Computed values

[r²SCAN] MoNb2 in I4/mmm, No. 139: real relative permittivity (n² − k²) at 633 nm = -3.0, optical dielectric constant (imaginary part, 633 nm) = 27
[r²SCAN] AgCaCuLa in F-43m, No. 216: real relative permittivity (n² − k²) at 633 nm = 0.31, optical dielectric constant (imaginary part, 633 nm) = 7.3
[r²SCAN] Fe4GaHf in F-43m, No. 216: real relative permittivity (n² − k²) at 633 nm = 1.1, optical dielectric constant (imaginary part, 633 nm) = 23
[r²SCAN] GaLa4NSi in Cmcm, No. 63: real relative permittivity (n² − k²) at 633 nm = 3.0, optical dielectric constant (imaginary part, 633 nm) = 14
[r²SCAN] Cu8Sr3Zn3 in Immm, No. 71: real relative permittivity (n² − k²) at 633 nm = -11, optical dielectric constant (imaginary part, 633 nm) = 9.8
[r²SCAN] CuFe3Ge2Zr3 in P-62m, No. 189: real relative permittivity (n² − k²) at 633 nm = 6.3, optical dielectric constant (imaginary part, 633 nm) = 20
[r²SCAN] AlCaCu2Si in Imm2, No. 44: real relative permittivity (n² − k²) at 633 nm = 0.41, optical dielectric constant (imaginary part, 633 nm) = 14
[r²SCAN] Al5Sc2Zn in Pbam, No. 55: real relative permittivity (n² − k²) at 633 nm = 9.4, optical dielectric constant (imaginary part, 633 nm) = 31
[r²SCAN] BaRhIn in P21/c: real relative permittivity (n² − k²) at 633 nm = 0.94, optical dielectric constant (imaginary part, 633 nm) = 14
[r²SCAN] InLa6Sn in P4/mmm, No. 123: real relative permittivity (n² − k²) at 633 nm = -9.7, optical dielectric constant (imaginary part, 633 nm) = 21
[r²SCAN] Ge2Pd6Pt in R-3m, No. 166: real relative permittivity (n² − k²) at 633 nm = -7.9, optical dielectric constant (imaginary part, 633 nm) = 22
[r²SCAN] Co2MgZr2 in P4/mbm, No. 127: real relative permittivity (n² − k²) at 633 nm = 2.5, optical dielectric constant (imaginary part, 633 nm) = 25
[r²SCAN] Ge4Pd2Sr3 in C2/m, No. 12: real relative permittivity (n² − k²) at 633 nm = 4.0, optical dielectric constant (imaginary part, 633 nm) = 11
[r²SCAN] Mg2Sr2Zn15 in R-3m, No. 166: real relative permittivity (n² − k²) at 633 nm = -19, optical dielectric constant (imaginary part, 633 nm) = 30
[r²SCAN+rVV10] KLa4Te5 in Immm, No. 71: real relative permittivity (n² − k²) at 633 nm = 2.8, optical dielectric constant (imaginary part, 633 nm) = 3.3
[r²SCAN] Fe4Si in I4/m, No. 87: real relative permittivity (n² − k²) at 633 nm = -3.2, optical dielectric constant (imaginary part, 633 nm) = 17
[r²SCAN] Mn3NiSc2 in P6_3/mmc, No. 194: real relative permittivity (n² − k²) at 633 nm = -2.2, optical dielectric constant (imaginary part, 633 nm) = 21
[r²SCAN] Ba3Ga4Pd2 in P-6m2, No. 187: real relative permittivity (n² − k²) at 633 nm = -5.6, optical dielectric constant (imaginary part, 633 nm) = 12
[r²SCAN] LiMgPtSb in F-43m, No. 216: real relative permittivity (n² − k²) at 633 nm = 12, optical dielectric constant (imaginary part, 633 nm) = 15
[r²SCAN] Cu2MgRh in I-4m2, No. 119: real relative permittivity (n² − k²) at 633 nm = -4.1, optical dielectric constant (imaginary part, 633 nm) = 19
[r²SCAN] AsCNbV in P6_3mc, No. 186: real relative permittivity (n² − k²) at 633 nm = -0.48, optical dielectric constant (imaginary part, 633 nm) = 22
[r²SCAN] SiTaV in P4/nmm, No. 129: real relative permittivity (n² − k²) at 633 nm = 5.9, optical dielectric constant (imaginary part, 633 nm) = 25
[r²SCAN] Mg2PdBi in P4/mmm: real relative permittivity (n² − k²) at 633 nm = -22, optical dielectric constant (imaginary part, 633 nm) = 10
[r²SCAN] Sr2Au3ZnGe4 in P-4m2: real relative permittivity (n² − k²) at 633 nm = -1.9, optical dielectric constant (imaginary part, 633 nm) = 11